First-principles data

## Y7ScO12 (Pm)
mBEEF results
remark: doubtful: it includes the strain energy of another functional's geometry
mixing enthalpy with respect to Pnma Sc2O3 and Pnma Y2O3: 20.49 meV atom⁻¹